Crystal; Space group; System; Method; Result
AsCl6K2Tl; R3, rhombohedral; -; r2SCAN; "lattice constant a 7.547 Å; lattice constant c 19.07 Å"
V4SnC2Se; P-6m2; -; r2SCAN; "lattice constant a 3.149 Å; lattice constant c 11.97 Å"
CGe3Si4; Pmm2, orthorhombic; -; r2SCAN; "lattice constant a 3.696 Å; lattice constant b 7.458 Å; lattice constant c 5.230 Å"
Hg3Mg2SbTe6Zn2; P1, triclinic; closely spaced dopants; r2SCAN; "lattice constant a 8.990 Å; lattice constant b 10.17 Å; lattice constant c 11.80 Å; shortest distance between the two Sb atoms 3.871 Å"
Cr3Si-type triniobium aluminide; -; substitutional Cd impurity at the Al site (Cd_Al), with 6.25% cadmium; r2SCAN; "lattice constant a 5.191 Å; mean distance from the doped site to its 12 nearest neighbours 2.978 Å; change in volume per atom 0.391 %"
H2ILa; R-3m, rhombohedral; -; HSE06+D3; "lattice constant a 4.087 Å; lattice constant c 34.51 Å; density 5.344 g/cm³; mean distance to the nearest neighbour 2.593 Å; mean spacing of the layers 11.51 Å"
Au2Cu3Pd3; Pmmm, orthorhombic; -; r2SCAN; "lattice constant a 3.714 Å; lattice constant b 3.948 Å; lattice constant c 7.833 Å"
Au3SrZn2; P6/mmm, hexagonal; substitutional Ga impurity at the Zn site (Ga_Zn), substituted fraction x = 1/12; r2SCAN; "lattice constant a 5.866 Å; lattice constant c 4.061 Å; mean distance from the doped site to its 6 nearest neighbours 2.650 Å; change in volume per atom 0.247 %"